Calculated properties

* bare (111) facet of bixbyite-structured In2O3, ligand transfer O* + MoF6 → O-MoF5* + F*, which hands F to a top In atom (originally bonded to 5 O), surface area of 1.78 nm² per cell: r2SCAN+rVV10 (remark: not checked against measurements; the ligand ends on another atom) reaction energy from the separated reactants to the product -2.21 eV
* Hf0.5Zr0.5O2:Er (Pca2₁, 6.25% cation-site substitution, 1.56% of O sites vacant for charge balance), +2% biaxial strain relative to the polar phase's (001) plane, lowest-energy orientation for this phase, one Hf15Zr15Er2O63 SQS cell: r2SCAN meta-GGA (remark: not checked against measurements) energy difference from the polar Pca2_1 film, E − E_film(Pca2_1) -14.5 meV per formula unit